DFT results

Compound & Symmetry & Case & Method & Remark & Ordinary weak-field Hall coefficient at 295 K (negative if electron-like) (field along a) [×10⁻¹⁰ m³/C] & Ordinary weak-field Hall coefficient at 295 K (negative if electron-like) (field along c) [×10⁻¹⁰ m³/C] & Ordinary weak-field Hall coefficient at 295 K (negative if electron-like) (averaged over directions) [×10⁻¹⁰ m³/C] \\
\hline
Hf6PtAl2 & P-62m & r2SCAN structure & HSE06 + Boltzmann transport with a constant relaxation time & the same calculation in r2SCAN missed its lab check on Hall coefficients for a constant mean free path; so anisotropic that a polycrystal's value can lie far from the mean & -3.00 & 15.2 & 3.08 \\